Calculated properties

According to DFT (PBEsol), the (010) surface plane of MnTaTi4 (space group #12) (film thickness 8.9 Å) has a surface energy of 2.18 J/m2.